{"formula": "CrZnRbF6", "sg": "Imma, No. 74", "xc": "r2SCAN", "largest spin moment on one atom [μB]": 2.870}
{"formula": "SrZnSeTe", "sg": "R3m", "xc": "PET-OMat-S (machine-learned potential)", "volume [Å³ per atom]": 28}
{"formula": "MnGeS2", "sg": "Pmmm", "xc": "PET-OMat-S (machine-learned potential)", "elastic Debye temperature [K]": 380.9}
{"formula": "InB5N6", "sg": "P-62m", "xc": "PET-OMat-S+D3(BJ) (machine-learned potential)", "volume [Å³ per atom]": 10}
{"formula": "Cr2PtP", "sg": "C2", "xc": "PBE", "formation energy [eV per atom]": -0.3}
{"formula": "Ce2NAs", "sg": "P3m1, No. 156", "xc": "PBE", "magnetic moment [μB per atom]": 0.5}
{"formula": "ordered Cd0.5Hg0.5Se0.5Te0.5", "sg": "P3m1, No. 156", "case": "uniaxial strain ∥ [0001]: -1.5%", "xc": "PBEsol", "mean transverse strain [%]": 0.456}
{"formula": "YAlO3", "sg": "P3m1, No. 156", "xc": "HSE06", "computed band gap [eV]": 4.2}